| Crystal | Symmetry | System | Theory | Electron effective mass [m_e] |
|---|---|---|---|---|
| ordered CdTe0.75Se0.25 | #25 | - | HSE06 with spin-orbit coupling where it matters, over all directions | 0.11 |
| ordered In0.875Ga0.125P | #216 | - | HSE06 with spin-orbit coupling where it matters, over all directions | 0.11 |
| Ga2InN3 | #36 | - | r2SCAN+rVV10, without spin-orbit coupling, over all directions | 0.14 |
| Ga6O14Sr5 | #14 | - | HSE06 with spin-orbit coupling where it matters, over all directions | 0.38 |
| Ba3S7Sn2 | #14 | - | HSE06 with spin-orbit coupling where it matters, over all directions | 1.11 |
| ordered Ba3Sb0.5P1.5 | #122 | carriers: electrons | HSE06 with spin-orbit coupling where it matters, over all directions | 0.53 |
| Ba2CaP2 | #14 | - | HSE06 with spin-orbit coupling where it matters, over all directions | 1.15 |
| SrP3 | C2/m | - | HSE06 with spin-orbit coupling where it matters, over all directions | 0.40 |